Compound	Case	Method	Remark	Et − Ev (-1/-2), 4H-SiC [eV]
O interstitial at SiO2/4H-SiC interfaces on the two polar faces	d = 3.9 Å into a-SiO2, interface 2 (4H-SiC C face, (000-1)), 2Si bonded at charge 0, 2Si bonded at charge -2	HISS	one site in one model; includes a wider rearrangement of the stack; its rebonding leaves an atom further out short of a bond; the defect moves or rebonds away from this site; not converged with the cell's size; its depth differs with its charge; the same calculation in HSE06 missed its lab check	0.79